Computed values

When PdV$_{2}$ (space group P4/nmm, tetragonal) is calculated with rev-vdW-DF2, the D(E) averaged from about 0.4 eV below to about 0.4 eV above E$_{F}$ is 0.979 states/eV per atom.

We ran r2SCAN+SOC on La$_{2}$RhSe (space group R$\bar{3}$m, rhombohedral) (remark: doubtful: it includes the strain energy of another functional's geometry) and found that its formation energy is -1.5 eV/atom.

When Ga$_{4}$InN$_{4}$Sb (space group Imm2, orthorhombic) is calculated with PET-OMat-S (machine-learned potential), the compression modulus is 106 GPa.

When a neutral germanium monovacancy (site 6 of 6) in Ge$_{6}$SSe$_{3}$Te$_{2}$ (space group P3m1, trigonal) (supercell size: 36 atoms, reference: pure elements) is calculated with PBEsol+SOC (remark: doubtful: it includes the strain energy of another functional's geometry), the formation enthalpy is 0.8 eV.

When a neutral selenium monovacancy (next to 3 Mo) in MoNbS$_{2}$Se$_{2}$ (space group Imm2, orthorhombic) (supercell size: 24 atoms, reference: pure elements) is calculated with DFT-HSE06 (remark: doubtful: it includes the strain energy of another functional's geometry), the formation enthalpy is 3.2 eV.

We ran DFT-PBEsol on tau-MnAl (space group P4/mmm) and found that its D(E) averaged from about 0.4 eV below to about 0.4 eV above E$_{F}$ is 0.591 states/eV per atom, its near-E$_{F}$ spin polarization is -41.51 % and its maximum local spin moment is 2.277 μ_B. When MnAl (τ, P4/mmm) is measured, the ordered moment is 1.94 μB (for Mn).

We ran N12 on Cu$_{2}$S$_{4}$SiSr (space group I$\bar{4}$2m, tetragonal) (remark: doubtful: it includes the strain energy of another functional's geometry) and found that its formation energy is -0.8 eV/atom.

When tantalum on the calcium site in Al$_{3}$Ca$_{2}$Rh (space group R$\bar{3}$m, rhombohedral) (sublattice concentration 1/8) is calculated with r2SCAN+SOC, the substitution energy E$_{sub}$ is 1.2 eV.

When a Hf$_{3}$NZr$_{6}$(110) slab (space group Cmc2$_{1}$, orthorhombic) (8.3 Å thick film) is calculated with DFT-PBEsol, the WF is 3.7 eV.

When gallium on the titanium site in F$_{6}$MgTi (space group R$\bar{3}$, rhombohedral) (sublattice concentration 1/4) is calculated with DFT-PBEsol, the net spin magnetisation per cell is 1 μ_B and the maximum local spin moment is 0.128 μ_B.

When lead on the nickel site in tetrataenite (FeNi) (sublattice concentration 1/16) is calculated with DFT-r2SCAN, the length of lattice vector a is 2.525 angstrom, the c-axis length is 3.627 angstrom, the mean dopant–neighbour distance over the 12 closest atoms is 2.659 angstrom and the relative change in volume per atom is 3.534 %.

We ran DFT-r2SCAN on a Be$_{2}$HgS$_{6}$Zn$_{3}$(100) slab (space group C2, monoclinic) (5.6 Å thick film) and found that its electron affinity χ is 3.7 eV.